* tetragonal Ni1 O6 W2 (space group P4₂/mnm): r2SCAN+U formation energy -1.91 eV per atom
* trigonal Be2 Mg1 N2 (space group P3̄m1): r²SCAN formation energy -1.21 eV per atom
* hexagonal Nb1 Rb1 Te2 (space group P6₃/mmc): r2SCAN+rVV10 formation energy -0.76 eV per atom
* trigonal Cl1 F1 K1 N1 Sr2 (space group P3m1): HSEsol formation energy -1.97 eV per atom
* Sr3CaBi12 (space group Im-3m): r2SCAN+rVV10 formation energy -0.49 eV per atom
* Sc3SbTe2 (space group Immm): r2SCAN+rVV10 formation energy -1.27 eV per atom
* tetragonal Ca1 Cr1 Mg30 O32 (space group P4/mmm): r2SCAN+U formation energy -2.99 eV per atom
* orthorhombic Ag1 Ba3 I1 O7 (space group Cmcm): r²SCAN formation energy -1.86 eV per atom
* tetragonal Bi2 O1 S2 (space group P4/nmm): HSE06+D3 formation energy -0.71 eV per atom
* rhombohedral Ge1 I1 Sb1 (space group R3̄m): r2SCAN+D4 formation energy -0.05 eV per atom
* monoclinic Be2 Mg1 S1 Se3 Zn1 (space group Pm): r2SCAN+rVV10 formation energy -1.07 eV per atom
* cubic C4 Ta3 V1 (space group Pm3̄m): GGA-PBEsol formation energy -0.60 eV per atom